First-principles data

formula; symmetry; case; method; remark; result
cleavage of the Si-N bond in Si(OH)F2-NHSiH3 (Si3N4 cluster model) by aqueous HF in the presence of H3PO4; -; associative mechanism, 3 additional explicit waters, preformed etchant complex at 1 mol/L; LC-ωPBE-D3(BJ)/SMD//B3LYP-D4; "this method missed its lab check; ωB97M-V's Si-N barriers are far below those from measured etch rates"; "ΔG‡(25 °C, largest rise from reactants or any earlier minimum) 38.2 kJ/mol; log10 of the reaction rate per bond in 1/s from the Eyring equation at 25 °C with the preassociated etchant complex at 1 M 6.1"
GaP; F-43m; Ga vacancy at the P-core 30° Shockley partial, Burgers vector 1/6⟨112⟩, line along ⟨110⟩, glide plane (111), core structure: glide set, with its core atoms paired along the line, one defect per 15.4 Å of line; r²SCAN; a neighbour fills the vacancy at the core or in the bulk; core-centre distance of the minimum-energy site, charge -1 0.7 angstrom
amorphous oxide with a metal composition of In:Ga:Zn = 10:1:1; -; O atom (neighbours Ga at 2.00 Å (which has 5 O), In at 2.09 Å (5 O), In at 2.15 Å (5 O), In at 2.36 Å (6 O)), defect-free quenched configuration #6, spectral broadening 1 eV, measured ZnO peak used as the energy calibration standard; r2SCAN with half a core hole; "not checked against measurements; a learned potential made the glass"; "oxygen K-edge photoabsorption cross section at peak 1 of 2 1.10 Mb; X-ray absorption cross-section σ at the 2nd of 2 O K-edge peaks 0.99 Mb"
dangling bond of Ge3≡Ge• type near the Ge(111)/GeO2 interface; -; 1.0 Å into the Ge from interface 1, total charge 0, reaction: Ge• + H2 → Ge-H + H; HISS + transition-state theory with a kT/h prefactor; "one path at one site in one model; the released atom ends up bonded, not free; may include a change elsewhere in the stack; the reactants have a lower arrangement; not checked against measurements"; "log10(k_f/s⁻¹) with zero-point energy correction at 125 °C -1.2; log10(k_f/s⁻¹) with zero-point energy correction at 400 °C 4.8"
surface reaction Ru(CH2CHCHCH2)(CO)3_ads → Ru(CO)3_ads + CH2CHCHCH2_ads over Ru(0001); -; -; harmonic transition-state theory on optB88-vdW//rev-vdW-DF2; "the same calculation in rev-vdW-DF2 missed its lab check on barriers; a ligand is bound by another atom than usual"; "log10(k_f/s⁻¹) at 200 °C 10.3; log10(k_f/s⁻¹) at 300 °C 10.8; log10(k_f/s⁻¹) at 400 °C 11.2; log10 of the reverse reaction rate per site in s⁻¹ at unit coverages and 300 °C 9.8"
h-BN; P63/mmc; Al on B's site next to N on B's site, at the measured lattice, charge +1, spin 1/2, about C1 symmetry, nucleus: B with 3 N at 1.43 to 1.48 Å, 2.47 Å from the atom with the most spin; PBEsol on HSE06 geometries; -; "isotropic ¹¹B hyperfine coupling constant -2.72 MHz; A_dip(¹¹B) (A∥ = A_iso + 2A_dip) 0.64 MHz; C_Q(¹¹B) 3.15 MHz; Voronoi atomic spin population ρ 0.013 electrons"
antipolar Pbca-HfO2 with 12.5% of the host cations replaced by aluminum and 3.12% of the oxygen sites left vacant to compensate; -; film constrained in plane to the (111) net of the polar phase, biaxially strained by -2%, own lowest-energy orientation, alloy modeled by one Hf28Al4O62 SQS; HSE06 on r2SCAN+rVV10 geometries; not checked against measurements; calculated energy gap (counting any defect levels) 5.57 eV
vapor-phase ligand-exchange reaction of Hf(N(CH3)2)4 with SiH2I2 to Hf(N(CH3)2)3I + SiH2IN(CH3)2; -; -; PW6B95-D3(BJ)//ωB97X-D3(BJ); not checked against measurements; enthalpy change from reactants to products at 298 K -107.2 kJ/mol
AlN(0001), with NH2 on three in four of the top Al atoms and NH3 on the rest; -; recoil ejection of Al(NH2) from the surface, kick along the outward normal to the group Al(NH2) as a whole, which has 3 Al-N bonds to the surface and whose Al lies 2.42 Å below the highest atom, 1.00 nm² cell at 0 K, one trajectory after a recoil of 13.92 eV, the departing fragment being the kicked atoms with any ligands that hung on them, less any that have broken away; r2SCAN molecular dynamics; may be off, as the trajectory didn't conserve energy well; "E_⊥ of the departing fragment at 6.83 fs 12.35 eV; E_⊥ of the departing fragment at 13.69 fs 9.27 eV; E_⊥ of the departing fragment at 22.43 fs 5.78 eV; E_⊥ of the departing fragment at 34.38 fs 2.78 eV; E_⊥ of the departing fragment at 50.88 fs 1.51 eV; E_⊥ of the departing fragment at 73.38 fs 0.86 eV"
hexagonal La2O3; P-3m1; Y incorporated on the La sublattice, charge -1, spin 1/2, about Cs symmetry, nucleus: La with 7 O at 2.35 to 2.83 Å, 3.83 Å from the atom with the most spin, mean of 2 alike; PBEsol on HSE06 geometries; the defect's images may have set the spin's place; Voronoi atomic spin population ρ 0.068 electrons
reaction Rh(C2H4)2(acac)* → Rh(C2H4)2* + acac* on Rh(211) precovered with 1.7 acac per nm²; -; 1.78 nm² cell, acac: acetylacetonate; RPBE//rev-vdW-DF2; "a lower path may have been missed; DFT didn't follow the whole path; the reactant is unbound in this method, so this means little"; E_TS − E_IS, with the adsorbed reactant as initial state 0.41 eV
monoclinic HfO2; P21/c; Ba on Hf's site next to a vacancy of O, charge +1, spin 1/2, on the O site with 3 Hf at a mean 2.08 Å, about C1 symmetry, nucleus: Hf with 7 O at 2.05 to 2.26 Å, 2.25 Å from the atom with the most spin; DD-PBE0 on HSE06 geometries; "this charge is never the stable one; the isotropic part lacks core polarization"; "¹⁷⁷Hf isotropic hyperfine parameter a_iso -11.2 MHz; ¹⁷⁷Hf anisotropic hyperfine parameter b (A∥ = a + 2b) 0.32 MHz"
gaseous [TaCl5]2; -; name: tantalum pentachloride dimer; binary-encounter-Bethe (BEB) theory on G0W0 levels//ωB97X-D3(BJ); not checked against measurements; "k_iz (Maxwellian, T_e = 2 eV) 7.1e-16 m³/s; k_iz (Maxwellian, T_e = 3 eV) 7.2e-15 m³/s; k_iz (Maxwellian, T_e = 5 eV) 5.4e-14 m³/s; k_iz (Maxwellian, T_e = 10 eV) 3e-13 m³/s"
W; Im-3m; freestanding 1.12-nm-thick (110)-oriented thin film, slab of 5 atomic layers, ordered Cl adlayer (7 atoms/nm²) on the top surface; PBEsol on rescaled r2SCAN geometries; "not checked against measurements; the adsorbed atoms are so close that they probably repel and overlap"; adsorption energy per Cl atom relative to ½ Cl2 (negative = bound, no ZPE) -2.66 eV
gaseous CHI3; -; name: triiodomethane; binary-encounter-Bethe (BEB) theory on G0W0 levels//ωB97X-D3(BJ); this method missed its lab check; peak electron-impact total ionization cross section (TICS) 19.0 Å²
amorphous oxide with a metal composition of In:Ga:Zn = 1:1:2; -; "Zn atom (neighbours O at 1.95, 2.00 and 2.00 Å; H at 1.68 Å; nearest metal In at 3.03 Å; 1.68 Å from the defect) at an O vacancy holding two H (charge 0; as two H on metals; the missing O was bonded to 2 In and 2 Zn; nearest metals Zn at 1.8 Å, In at 2.2 Å, In at 2.4 Å, Zn at 2.6 Å and Ga at 3.3 Å)"; r²SCAN; "such values missed their lab check; a learned potential made the glass"; "⁶⁷Zn NMR quadrupolar coupling parameter C_Q 20.4 MHz; quadrupole asymmetry parameter η 0.56"
cubic BAs; F-43m; Ni on B's site, net spin 2 μB at charge -1 and 1 μB at charge -2; HISS + one-dimensional multiphonon theory with HSE06 coupling; "from an extrapolated curve; such values missed their lab check badly, and real capture can be far faster"; direct multiphonon electron capture cross-section at 300 K, charge state -1 9.5e-19 cm²
TMS-functionalized amorphous SiO2 with 2.1 O-TMS groups/nm² and 2.1 OH groups/nm²; -; etch step (*O)3Si(OH) + HF(g) + NH3(g) → (*O)3SiF + H2O(g) + NH3(g) (HF replacing OH, with NH3 as the proton's relay), at the silicon atom originally bound to oxygen at 1.60, 1.61, 1.62 and 1.65 Å, with the 1.62 Å bond being cleaved, 1.45 nm² slab model; r2SCAN+rVV10; "not checked against measurements; one patch of a glass that a learned potential made; one site of one small amorphous model"; "ΣE(isolated products) − ΣE(isolated reactants) -0.15 eV; reaction energy before product desorption (relative to isolated reactants) -1.39 eV; ΔE for desorbing both volatile reaction products 1.24 eV"
WF6 adsorbed on β-Si3N4(10-10) with 4.5 NH2 and 4.5 NH per nm²; -; coverage 0.76 per nm², intact; r2SCAN+rVV10; a bond of the surface opens; "Q_Bader(adsorbate), net -0.56 e; ΔE_vac on adsorption 1.26 eV"
MoO2(OH)–OMoO2OH + H3O⁺(aq) (Mo–O acid hydrolysis, MoO3 cluster model); -; no extra explicit waters, [etchant] = 1 mol/L, by hydrolysis; ωB97M-V/SMD//B3LYP-D4; "this method missed its lab check; the change with temperature is unreliable; rough, as its top isn't a saddle; the metal has fewer neighbors than in many solids, so may react far more easily than its film; the metal may hold too few waters; with so few waters the barrier may be far off; ωB97M-V's barriers on metals are below measured ones; forms with a further bridge, which can be much lower, were left out"; "ΔG‡(80 °C, largest rise from reactants or any earlier minimum) 51.4 kJ/mol; log10 of the pseudo-first-order Eyring rate constant per bond in s⁻¹ at 80 °C and 1 mol/L etchant 5.3; ΔG‡(160 °C, largest rise from reactants or any earlier minimum) 62.4 kJ/mol; log10 of the pseudo-first-order Eyring rate constant per bond in s⁻¹ at 160 °C and 1 mol/L etchant 5.4"
the aqueous equilibrium [Hf(OH)2(H2O)6]²⁺ + C6H6O3 ⇌ [Hf(C6H5O3)(OH)(H2O)4]²⁺ + 3 H2O; -; ligand, in any protonation state: maltolate; r2SCAN-D4/SMD//B3LYP-D4 with no outer waters; not checked against measurements, and ωB97M-V/SMD's mean absolute error on binding constants is 9.3 log units; base-10 logarithm of the equilibrium constant at 25 °C 11.3
amorphous In2O3; -; "In atom (bonded to 6 O; to 5 O without the defect; 3.61 Å from the defect) at interstitial H (charge +1; as a hydroxyl; nearest metals In at 2.6 Å, In at 2.7 Å, In at 2.8 Å, In at 2.9 Å and In at 2.9 Å)"; r²SCAN; "not checked against measurements; a learned potential made the glass; without the cell's charged background, about 0.2 eV higher per unit of positive charge; with the core hole its sign may differ"; "initial-state contribution to the In 1s binding energy shift from the average over In atoms in the defect-free film -0.20 eV; defect-induced initial-state shift in the In 1s binding energy of the same atom 0.04 eV"
Si(111) with one Cl on each top Si atom; -; etch step (*Si)3SiCl + Br(g) → (*Si)2SiBrCl + *Si• (Br• breaking the Si-Si back bond), surface area of 1.15 nm² per cell; r2SCAN+rVV10; -; d_Si-Br (new bond, product) 2.23 angstrom
SrZrO3 perovskite, Sr site shared with 1 La and 1 K per 8 formula units; -; stress-free Pm cell, most stable ordering found, pseudocubic frame with a ≤ b ≤ c, single-domain state at 0 K, strain held fixed; r2SCAN+rVV10 with PBEsol's Born charges and ε∞; "not checked against measurements; the cell is polar, so this may be a frozen ferroelectric's response"; "effective dielectric constant along the b axis over a ±1 MV/cm field range 35.1; polarisation response to a 1 MV/cm field along b, in the less polarisable sense 3.01 μC cm⁻²; energy-storage density W at E = 1 MV/cm (E ∥ b, stiffer polarity) 1.50 J/cm³; induced polarisation along the b axis at 1 MV/cm (softer polarity) 3.02 μC cm⁻²; stored energy density U under an electric field of 1 MV/cm in the more polarizable sense along b 1.50 J/cm³"